DFT results

According to HSE06+D3, C₃H₅AuClN (P2₁/m) has a V/N of 12.9 Å³/atom. According to PET-OMat-S (machine-learned potential), Ga₈NAs₄Sb₃ (R3m) (remark: without LO-TO splitting) has a top zone-centre optical mode of 540 cm⁻¹. According to PBEsol+DMFT, MnCoPd2Ni8 (P-1) (+0.8% biaxial strain in the (001) plane) has a largest paramagnetic-state d-shell local moment at long times of 3.785 Bohr magnetons and a largest instantaneous d-shell magnetic moment of 3.900 Bohr magnetons. At the HSE12s level, MgPbMn₂Te₄ (R3m) (lattice parameters set to MgHgMn₂Te₄ values) shows a calculated band-gap energy of 1.44 eV. At the r²SCAN level, Co₃Ga₂Al (I4/mmm) (I4/mmm configuration, 67% heteroatomic pairs) shows a V/N of 11.4 Å³/atom. According to HSE06+D3, C₇H₄Cl₂O (P2₁) has a m_e* of 3.52 m0. According to GGA-PBEsol, Ge6TeSe3S2 (P1) (-2% biaxial strain in the (001) plane) has a longest center-to-vertex distance in the Ge coordination polyhedron of 3.156 angstrom and an ε_⊥ (normal to the (001) plane) of 1.430 %. At the WC level, Ca₂SnSiP₄ (I4̄) shows a m_e* of 0.60 m0. At the r²SCAN level, CoNi3Cu4 (P4mm) shows an E_form of 0.04 eV/atom. At the G0W0+BSE level, SrLa₂SnO₆ (R3̄) shows a RI at 589 nm (incl. excitons) of 2.033. At the HSE06 level, In5AlP4As2 (P3m1) (+3% biaxial strain in the (11-20) plane) shows a lattice parameter a of 4.245 angstrom, a c-axis length of 21.07 angstrom, a theoretical density of 4.527 g cm⁻³, a mean nearest-neighbour distance of 2.553 angstrom, a shortest bond length from In to its first coordination sphere of 2.574 angstrom and a longest center-to-vertex distance in the In coordination polyhedron of 2.692 angstrom. According to r²SCAN, CoAl (P2₁3) has an E_form of -0.36 eV/atom. Experimentally, CoAl (CsCl type, Pm-3m) has a formation enthalpy of -26.4 kcal/mol, or -0.572 eV/atom. According to SCAN, Ba₃SnO₄ (Amm2) has a calculated minimum direct band gap of 2.696 eV. At the WC level, CaAg₆Pb₂ (P4/mmm) (remark: doubtful: the k-mesh, or the interpolation on it, may be too coarse) shows a mean density of states in a window of roughly ±0.2 eV centred on E_F of 0.357 states/eV per atom. According to HSEsol, Ba2SrScTi2O9 (P-3m1) has a calculated band-gap energy of 0.00 eV. According to HSE06, FePd₈Cu₂ (C2/m) ((001) plane strained biaxially by +2%) has a magnetic moment per atom of 0.53 Bohr magnetons per atom. At the PBE0 level, Cs₃Rb₂CuBiSb (R3m) (at a pressure of 6 GPa) shows a calculated minimum direct band gap of 2.523 eV. At the r²SCAN level, TaCo₄Ti₅ (P4/mmm) (remark: doubtful: the cells may be in different spin or electronic states, so their differences needn't come from the stated change) shows an E_form of -0.23 eV/atom. According to EAM (force field), Au₄Cu (I4/mmm) has a lowest Γ-point phonon frequency excluding acoustic modes (imaginary reported as negative) of 51.62 cm⁻¹. At the rVV10 level, C3H6N8O (P21/c) shows a lowest Γ-point phonon frequency excluding acoustic modes (imaginary reported as negative) of 50.80 cm⁻¹. At the PET-MAD-S 1.6 (machine-learned potential) level, In₅GaP₃Sb₃ (P3m1) (uniaxial strain ∥ [0001]: +2.4%) shows an E_strained − E_unstrained of 4.570 meV/atom and a longitudinal stress in uniaxial tension (+) or compression (−) of 2.106 GPa. At the MACE-MPA-0 (machine-learned potential) level, Y₂ZrN₃ (P3̄m1) shows an elastic stiffness c44 of 130.7 GPa, a Poisson's ratio ν_H in the Hill approximation of 0.214, a polycrystalline longitudinal sound velocity of 7.620 km/s, a transverse wave speed c_T in a polycrystalline solid of 4.594 km/s and a θ_D from elastic constants of 629.9 K. At the LDA level, Ga2SeSTe (Cc) (+1.5% shear strain between [010] and [001]) shows an energy at which optical absorption first reaches 10 per micrometre of 2.376 eV, a R(589 nm) of 29.86 %, an optical constant n at 589 nm of 3.379, a 589 nm extinction coefficient of 0.306, an optical constant n at 193 nm of 1.760 and a 193 nm extinction coefficient of 1.975. According to OFR2, Ti₄NiAg (P4/mmm) ((110) plane strained biaxially by -2%) has a mean density of states in a window of roughly ±0.2 eV centred on E_F of 0.651 states/eV per atom.